DFT results

At the r2SCAN+rVV10 level, t-phase ZrO₂ (space group P42/nmc) with 12.5 cation% In and 12.5 cation% Nb (no applied stress, one SQS realization with cell contents Zr₂₄In₄Nb₄O₆₄) (remark: this method missed its lab check) shows an energy relative to the polar orthorhombic Pca2_1 phase of 19.9 meV per formula unit.